Simulation summary

Crystal & Space group & Case & Functional & Remark & Result \\
\hline
TiO⁺ + OH⁻ channel in the electron-impact ion-pair dissociation of gas-phase TiO(OH) & - & - & r2SCAN-D4//ωB97X-D3(BJ) & not checked against measurements & thermochemical threshold Eth(0 K) 9.94 eV \\
Br on S's site in free-standing monolayer 1T-HfS2 & - & - & hybrid DFT (HSE06) & - & favoured charge state q for EF in the middle of the gap 1 e; most positive stable charge state 1 e; most negative stable charge state 0.00 e \\
ZrO2 & P42/nmc, No. 137 & palladium-on-zirconium substitution & DFT (r2SCAN) & the spin is unsure & number of unpaired electrons per defect of charge +6 2; number of unpaired electrons per defect of charge +3 1; number of unpaired electrons per defect of charge +2 0.0; number of unpaired electrons per defect of charge 0 0.0; number of unpaired electrons per defect of charge -2 0.0; number of unpaired electrons per defect of charge -3 1 \\
monoclinic HfO2 & P21/c, No. 14 & magnesium-on-hafnium substitution complexed with hydrogen at an interstitial site, charge 0, spin 1/2, about C1 symmetry, nucleus: H with 1 O at 0.99 Å, 1 Mg at 2.09 Å and 1 Hf at 2.48 Å, part of the defect, 2.93 Å from the atom with the most spin & PBEsol on HSE06 geometries & this charge is never the stable one & A_iso(¹H) -0.61 MHz; ¹H dipolar hyperfine coupling T (A∥ = a_iso + 2T) 1.89 MHz; Voronoi atomic spin population ρ 0.000 electrons \\